Calculated properties

reaction Si(OH)2(NH2)(N(SiH3)2) + H2O2 → Si(OH)2(NH2)(OOH) + SiH3(NHSiH3) in aqueous solution, undissociated species, c = 1 mol/L, pure H2O as implicit solvent only by PBE0-D3(BJ)/SMD//B3LYP-D4 (remark: checked against only a few measurements) → Gibbs energy of reaction at 25 °C -16.1 kJ/mol
reaction in water with H2O and Hf(OH)3(NHHf(OH)3) as reactants and Hf(OH)3(NH2) and Hf(OH)4 as products, undissociated species, c = 1 mol/L, pure H2O as implicit solvent only by ωB97M-V/SMD//B3LYP-D4 (remark: checked against only a few measurements) → Gibbs energy of reaction at 25 °C -64.7 kJ/mol, electronic energy of reaction -34.8 kJ/mol